Calculated properties

Na2HgSnI6 in R3, rhombohedral
functional: r²SCAN+rVV10
centroid of the occupied I 5p PDOS (E_VBM = 0): -1.77 eV